Computed values

[DFT-r2SCAN] O vacancy with added NH near the a-Al2O3/a-In3GaZn2O8 interface, 0.4 Å into the amorphous In3GaZn2O8 from interface 1 (remark: one site in one model; shallow levels aren't counted; the passivant doesn't stay bonded at the defect; includes a wider rearrangement of the stack; a more oxidized form may be more stable): stable charge with the Fermi level at the VBM of amorphous In3GaZn2O8 = 6 e
[DFT-r2SCAN] Cu replacing In near the interface of an amorphous HfO2 layer on amorphous In3GaZn2O8, 0.6 Å into the amorphous In3GaZn2O8 from interface 2, at a site bonded to 6 O (remark: one site in one model; shallow levels aren't counted): stable charge with the Fermi level at the VBM of amorphous In3GaZn2O8 = 0.00 e, stable charge with the Fermi level at the CBM of amorphous In3GaZn2O8 = -1 e